When a surface Ru atom (bonded to H and 9 Ru, and to C of the adsorbate; 1.2 Å below the adsorbate-free surface's top heavy atom) beside intact adsorbed CH2 on (0001) face of ruthenium with 25% of its hcp hollows filled by oxygen in a 2×2 superstructure (adsorbed at an areal density of 0.99/nm²) is calculated with r2SCAN on r2SCAN+rVV10 geometries, the Bader charge of Ru (ground state) is 0.11 e and the Bader charge of Ru (with the core hole, counting its charge) is -0.20 e.

When a surface Ru atom (bonded to 6 Al and 4 Ru, and to Cl of the adsorbate; 0.1 Å above the adsorbate-free surface's top heavy atom) beside reacted HCl (split into Cl (on Al and Ru) and H (on Ru)) on bare RuAl(110) (coverage 1.00 per nm²) is calculated with r2SCAN on r2SCAN+rVV10 geometries (remark: other products may be lower), the Bader charge of Ru (ground state) is -1.54 e and the Bader charge of Ru (with the core hole, counting its charge) is -1.40 e.